Formula & Space group & Case & Method & Distance from the Ge atom to its nearest neighbour, Al (charge 0) [Å] & Displacement of the Ge atom from the lattice site (charge 0) [Å] \\
\hline
ordered AlSb$_{0.75}$As$_{0.25}$ & #215 & Ge$_\text{Sb}$, ordered alloy & HSE06 & 2.49 & 0.04 \\